Relaxed structures from a DFT study of N on Si's site at the threading edge (a-type) dislocation in SiC (P63mc)

They can include metastable forms and reference structures, such as a clean host or a free molecule. Learned potentials proposed many of the starting structures, and made any amorphous part.

The defect in the perfect supercell (C240NSi239, charge +1), relaxed in r2SCAN:
480
Lattice="15.3883 -15.992 0 15.3883 15.992 0 0 0 10.0766" pbc="T T T"
Si 13.893 -13.346 0.012
Si 16.884 -13.346 0.012
Si 15.388 -10.654 0.002
Si 13.849 -7.996 -0.001
Si 16.927 -7.996 -0.001
Si 4.623 -2.67 0.001
Si 26.153 -2.67 0.001
Si 3.04 -0.029 0.012
Si 27.737 -0.029 0.012
Si 13.844 13.374 0.012
Si 16.932 13.374 0.012
C 0 0 1.682
C 13.849 -13.326 1.885
C 16.927 -13.326 1.885
C 12.313 -10.668 1.886
C 15.388 -10.663 1.889
C 18.463 -10.669 1.886
C 7.694 -7.997 1.887
C 10.773 -8 1.887
C 13.849 -7.999 1.888
C 16.927 -7.999 1.888
C 20.004 -8 1.887
C 6.154 -5.33 1.887
C 9.232 -5.332 1.887
C 12.31 -5.332 1.887
C 15.388 -5.333 1.888
C 18.466 -5.332 1.887
C 21.544 -5.333 1.887
C 24.622 -5.33 1.887
C 4.615 -2.665 1.889
C 7.692 -2.665 1.888
C 10.77 -2.666 1.887
C 13.849 -2.666 1.887
C 16.927 -2.666 1.887
C 20.006 -2.666 1.887
C 23.084 -2.666 1.887
C 26.161 -2.665 1.889
C 3.079 -0.001 1.885
C 6.148 0 1.886
C 9.229 0 1.887
C 12.309 0 1.887
C 15.388 0 1.887
C 18.468 0 1.887
C 21.547 0 1.887
C 24.628 0 1.886
C 27.697 -0.001 1.885
C 4.612 2.663 1.885
C 7.691 2.665 1.886
C 10.77 2.666 1.887
C 13.849 2.666 1.887
C 16.927 2.666 1.887
C 20.006 2.666 1.887
C 23.085 2.665 1.886
C 26.164 2.663 1.885
C 6.154 5.328 1.887
C 9.233 5.332 1.887
C 12.311 5.333 1.887
C 15.388 5.333 1.887
C 18.466 5.333 1.887
C 21.544 5.332 1.887
C 24.623 5.328 1.886
C 7.694 7.995 1.887
C 10.774 7.999 1.887
C 13.85 8 1.886
C 16.926 8 1.886
C 20.003 7.999 1.887
C 12.314 10.667 1.886
C 15.388 10.667 1.885
C 18.462 10.668 1.886
C 13.848 13.326 1.885
C 16.928 13.326 1.885
Si 15.388 -14.209 2.463
Si 13.85 -11.546 2.522
Si 16.926 -11.546 2.522
Si 9.233 -8.886 2.518
Si 12.311 -8.886 2.518
Si 15.388 -8.882 2.52
Si 18.465 -8.886 2.518
Si 21.544 -8.886 2.518
Si 7.694 -6.22 2.518
Si 10.772 -6.221 2.518
Si 13.849 -6.219 2.519
Si 16.927 -6.219 2.519
Si 20.004 -6.221 2.518
Si 23.082 -6.22 2.518
Si 6.158 -3.555 2.52
Si 9.234 -3.555 2.518
Si 12.31 -3.554 2.518
Si 15.388 -3.554 2.518
Si 18.466 -3.554 2.518
Si 21.543 -3.555 2.518
Si 24.619 -3.556 2.52
Si 1.544 -0.892 2.463
Si 4.62 -0.891 2.522
Si 7.693 -0.889 2.518
Si 10.771 -0.888 2.518
Si 13.849 -0.888 2.518
Si 16.927 -0.888 2.518
Si 20.006 -0.889 2.518
Si 23.083 -0.889 2.517
Si 26.156 -0.892 2.521
Si 29.232 -0.892 2.463
Si 3.08 1.778 2.516
Si 6.156 1.777 2.518
Si 9.233 1.777 2.518
Si 12.31 1.777 2.518
Si 15.388 1.777 2.518
Si 18.466 1.777 2.518
Si 21.544 1.777 2.518
Si 24.621 1.777 2.518
Si 27.696 1.778 2.516
Si 4.617 4.442 2.518
Si 7.695 4.443 2.518
Si 10.772 4.443 2.518
Si 13.85 4.443 2.518
Si 16.927 4.443 2.518
Si 20.004 4.443 2.518
Si 23.081 4.443 2.518
Si 26.159 4.442 2.518
Si 9.234 7.108 2.518
Si 12.311 7.108 2.518
Si 15.388 7.108 2.518
Si 18.465 7.108 2.518
Si 21.542 7.108 2.518
Si 10.773 9.774 2.517
Si 13.85 9.773 2.518
Si 16.927 9.773 2.518
Si 20.004 9.774 2.517
Si 12.306 12.437 2.521
Si 15.388 12.436 2.516
Si 18.47 12.437 2.522
C 15.388 -14.235 4.37
C 13.851 -11.559 4.416
C 16.925 -11.559 4.416
C 9.232 -8.886 4.413
C 12.312 -8.89 4.413
C 15.388 -8.889 4.414
C 18.465 -8.89 4.413
C 21.544 -8.886 4.413
C 7.692 -6.219 4.413
C 10.771 -6.222 4.413
C 13.849 -6.222 4.413
C 16.927 -6.222 4.413
C 20.005 -6.222 4.413
C 23.084 -6.219 4.413
C 6.152 -3.552 4.414
C 9.231 -3.555 4.413
C 12.309 -3.555 4.413
C 15.388 -3.555 4.413
C 18.467 -3.555 4.413
C 21.546 -3.555 4.413
C 24.625 -3.552 4.414
C 1.522 -0.878 4.369
C 4.608 -0.886 4.416
C 7.689 -0.888 4.413
C 10.769 -0.889 4.413
C 13.848 -0.889 4.413
C 16.928 -0.889 4.413
C 20.008 -0.889 4.413
C 23.088 -0.888 4.413
C 26.168 -0.886 4.416
C 29.254 -0.879 4.37
C 3.077 1.776 4.408
C 6.153 1.777 4.412
C 9.231 1.777 4.412
C 12.31 1.777 4.413
C 15.388 1.777 4.413
C 18.467 1.777 4.413
C 21.545 1.777 4.412
C 24.623 1.777 4.412
C 27.699 1.776 4.408
C 4.615 4.44 4.412
C 7.694 4.442 4.412
C 10.772 4.443 4.412
C 13.85 4.443 4.412
C 16.927 4.443 4.412
C 20.004 4.443 4.412
C 23.082 4.443 4.412
C 26.161 4.44 4.412
C 9.235 7.109 4.413
C 12.312 7.109 4.412
C 15.388 7.109 4.412
C 18.465 7.109 4.412
C 21.541 7.109 4.413
C 10.776 9.777 4.413
C 13.85 9.776 4.412
C 16.926 9.776 4.412
C 20.001 9.777 4.413
C 12.317 12.445 4.416
C 15.388 12.44 4.408
C 18.459 12.445 4.416
Si 13.851 -13.337 5.026
Si 16.925 -13.338 5.026
Si 12.31 -10.665 5.038
Si 15.388 -10.663 5.038
Si 18.466 -10.665 5.038
Si 7.693 -7.996 5.037
Si 10.771 -7.998 5.037
Si 13.849 -7.998 5.037
Si 16.927 -7.998 5.037
Si 20.005 -7.999 5.037
Si 6.154 -5.331 5.037
Si 9.232 -5.332 5.037
Si 12.31 -5.332 5.037
Si 15.388 -5.332 5.037
Si 18.466 -5.332 5.037
Si 21.544 -5.332 5.037
Si 24.622 -5.331 5.037
Si 4.615 -2.665 5.038
Si 7.693 -2.665 5.037
Si 10.771 -2.666 5.037
Si 13.849 -2.666 5.037
Si 16.927 -2.666 5.037
Si 20.005 -2.666 5.037
Si 23.083 -2.665 5.037
Si 26.161 -2.665 5.038
Si 0 0 5.002
Si 3.068 0.004 5.026
Si 6.153 0.002 5.038
Si 9.231 0.001 5.037
Si 12.31 0 5.037
Si 15.388 0 5.037
Si 18.467 0 5.037
Si 21.545 0.001 5.037
Si 24.623 0.002 5.038
Si 27.708 0.004 5.026
Si 4.619 2.666 5.034
Si 7.695 2.666 5.036
Si 10.772 2.666 5.036
Si 13.849 2.665 5.037
Si 16.927 2.665 5.037
Si 20.004 2.666 5.036
Si 23.081 2.666 5.036
Si 26.157 2.666 5.034
Si 6.157 5.33 5.036
Si 9.235 5.332 5.036
Si 12.311 5.331 5.036
Si 15.388 5.331 5.036
Si 18.465 5.331 5.036
Si 21.542 5.332 5.036
Si 24.62 5.331 5.036
Si 7.695 7.996 5.037
Si 10.774 7.997 5.037
Si 13.85 7.996 5.036
Si 16.926 7.996 5.036
Si 20.002 7.998 5.037
Si 12.314 10.663 5.038
Si 15.388 10.659 5.034
Si 18.463 10.663 5.038
Si 13.857 13.334 5.026
Si 16.919 13.334 5.026
C 13.86 -13.346 6.931
C 16.916 -13.346 6.931
C 12.315 -10.671 6.927
C 15.388 -10.666 6.926
C 18.461 -10.672 6.927
C 7.694 -7.997 6.925
C 10.773 -8.001 6.926
C 13.85 -8 6.926
C 16.927 -8 6.926
C 20.003 -8.002 6.926
C 6.153 -5.329 6.926
C 9.232 -5.333 6.926
C 12.31 -5.333 6.926
C 15.388 -5.333 6.926
C 18.466 -5.333 6.926
C 21.544 -5.333 6.926
C 24.623 -5.33 6.926
C 4.613 -2.663 6.926
C 7.691 -2.665 6.926
C 10.77 -2.666 6.926
C 13.849 -2.666 6.926
C 16.928 -2.666 6.926
C 20.006 -2.666 6.926
C 23.085 -2.665 6.926
C 26.163 -2.663 6.926
C 0 0 6.886
C 3.055 0 6.931
C 6.145 0 6.927
C 9.227 0 6.926
C 12.308 0 6.926
C 15.388 0 6.926
C 18.468 0 6.926
C 21.549 0 6.926
C 24.631 0 6.927
C 27.721 0 6.931
C 4.61 2.661 6.922
C 7.69 2.665 6.925
C 10.77 2.666 6.925
C 13.849 2.666 6.925
C 16.928 2.666 6.925
C 20.006 2.666 6.925
C 23.086 2.665 6.925
C 26.166 2.662 6.922
C 6.153 5.328 6.925
C 9.233 5.332 6.925
C 12.311 5.333 6.925
C 15.388 5.333 6.925
C 18.466 5.333 6.925
C 21.544 5.332 6.925
C 24.623 5.328 6.925
C 7.694 7.995 6.925
C 10.774 8 6.926
C 13.851 8.001 6.925
C 16.926 8.001 6.925
C 20.002 8.001 6.926
C 12.316 10.67 6.927
C 15.388 10.669 6.922
C 18.46 10.67 6.927
C 13.86 13.346 6.931
C 16.916 13.346 6.931
Si 12.317 -12.45 7.55
Si 15.388 -12.437 7.555
Si 18.459 -12.45 7.55
Si 10.774 -9.779 7.556
Si 13.85 -9.774 7.556
Si 16.927 -9.774 7.556
Si 20.002 -9.779 7.556
Si 9.234 -7.11 7.556
Si 12.311 -7.109 7.557
Si 15.388 -7.109 7.557
Si 18.466 -7.109 7.557
Si 21.543 -7.111 7.556
Si 4.616 -4.442 7.556
Si 7.694 -4.443 7.557
Si 10.772 -4.443 7.557
Si 13.849 -4.443 7.557
Si 16.927 -4.443 7.557
Si 20.005 -4.443 7.557
Si 23.082 -4.443 7.557
Si 26.16 -4.442 7.556
Si 3.079 -1.778 7.555
Si 6.155 -1.777 7.556
Si 9.232 -1.777 7.557
Si 12.31 -1.777 7.557
Si 15.388 -1.777 7.557
Si 18.466 -1.777 7.557
Si 21.544 -1.777 7.556
Si 24.622 -1.777 7.556
Si 27.697 -1.778 7.555
Si 1.501 0.866 7.556
Si 4.604 0.888 7.55
Si 7.689 0.889 7.556
Si 10.769 0.889 7.556
Si 13.849 0.889 7.556
Si 16.928 0.889 7.556
Si 20.007 0.889 7.556
Si 23.088 0.889 7.556
Si 26.172 0.888 7.55
Si 29.276 0.866 7.556
Si 6.152 3.552 7.555
Si 9.232 3.554 7.556
Si 12.31 3.555 7.556
Si 15.388 3.555 7.556
Si 18.466 3.555 7.556
Si 21.544 3.554 7.556
Si 24.624 3.552 7.555
Si 7.693 6.218 7.556
Si 10.773 6.221 7.556
Si 13.85 6.221 7.556
Si 16.927 6.221 7.556
Si 20.003 6.221 7.556
Si 23.083 6.218 7.556
Si 9.233 8.884 7.556
Si 12.314 8.889 7.556
Si 15.388 8.888 7.555
Si 18.463 8.889 7.556
Si 21.543 8.884 7.556
Si 13.856 11.561 7.55
Si 16.921 11.561 7.55
Si 15.388 14.259 7.556
C 12.34 -12.482 9.446
C 18.436 -12.482 9.446
C 4.564 0.884 9.446
C 26.212 0.884 9.446
C 6.142 3.546 9.45
C 24.634 3.546 9.45
C 15.388 8.9 9.45
C 13.872 11.597 9.446
C 16.905 11.597 9.446
C 15.388 -12.433 9.451
C 10.783 -9.79 9.451
C 13.851 -9.777 9.451
C 16.925 -9.777 9.451
C 19.994 -9.79 9.451
C 9.236 -7.114 9.451
C 12.311 -7.111 9.451
C 15.388 -7.111 9.451
C 18.465 -7.111 9.451
C 21.54 -7.114 9.451
C 4.615 -4.439 9.451
C 7.693 -4.443 9.451
C 10.771 -4.443 9.451
C 13.849 -4.444 9.451
C 16.927 -4.444 9.451
C 20.005 -4.444 9.451
C 23.083 -4.444 9.451
C 26.161 -4.439 9.451
C 3.083 -1.78 9.451
C 6.152 -1.778 9.451
C 9.23 -1.777 9.451
C 12.309 -1.777 9.451
C 15.388 -1.777 9.451
C 18.467 -1.777 9.451
C 21.546 -1.777 9.451
C 24.625 -1.778 9.451
C 27.693 -1.78 9.451
C 1.364 0.787 9.51
C 29.412 0.787 9.51
C 7.675 0.887 9.451
C 10.764 0.889 9.451
C 13.848 0.889 9.451
C 16.929 0.889 9.451
C 20.012 0.889 9.451
C 23.102 0.888 9.451
C 9.228 3.554 9.451
C 12.309 3.556 9.451
C 15.388 3.557 9.451
C 18.468 3.556 9.451
C 21.549 3.554 9.451
C 7.69 6.216 9.451
C 10.773 6.225 9.451
C 13.85 6.226 9.451
C 16.927 6.226 9.451
C 20.004 6.225 9.451
C 23.087 6.216 9.451
C 9.232 8.885 9.451
C 12.318 8.902 9.451
C 18.458 8.902 9.451
C 21.544 8.885 9.451
C 15.388 14.416 9.51
Si 12.324 -10.678 10.075
Si 18.452 -10.678 10.075
Si 7.696 -7.998 10.075
Si 10.776 -8.004 10.075
Si 20 -8.004 10.075
Si 6.156 -5.332 10.075
Si 9.235 -5.334 10.075
Si 12.311 -5.332 10.075
Si 15.388 -5.331 10.075
Si 18.466 -5.332 10.075
Si 21.542 -5.334 10.075
Si 24.62 -5.332 10.075
Si 7.695 -2.667 10.075
Si 10.772 -2.666 10.075
Si 13.849 -2.665 10.075
Si 16.927 -2.665 10.075
Si 20.005 -2.666 10.075
Si 23.081 -2.667 10.075
N -0.001 0 10.068
Si 6.135 -0.004 10.075
Si 9.225 0 10.075
Si 12.308 0 10.075
Si 15.388 0 10.075
Si 18.469 0 10.075
Si 21.551 0 10.075
Si 24.641 -0.004 10.074
Si 4.604 2.658 10.075
Si 7.688 2.665 10.075
Si 10.769 2.666 10.075
Si 13.849 2.667 10.075
Si 16.928 2.667 10.075
Si 20.007 2.666 10.075
Si 23.088 2.665 10.075
Si 26.172 2.658 10.074
Si 6.151 5.325 10.075
Si 9.232 5.332 10.075
Si 12.311 5.333 10.075
Si 15.388 5.334 10.075
Si 18.466 5.333 10.075
Si 21.544 5.332 10.075
Si 24.625 5.326 10.075
Si 7.693 7.994 10.075
Si 10.775 8.003 10.075
Si 13.851 8.002 10.075
Si 16.925 8.002 10.075
Si 20.002 8.003 10.075
Si 12.317 10.681 10.074
Si 15.388 10.675 10.074
Si 18.459 10.681 10.075
